formula; symmetry; case; method; volume [Å³/atom]
Si7C; C2/m; (001) in-plane biaxial strain of +1.5%; GGA-PBEsol; 18
ordered Ta0.5Nb0.5P; Imm2; (010) in-plane biaxial strain of -1%; PET-OMat-S (machine-learned potential); 16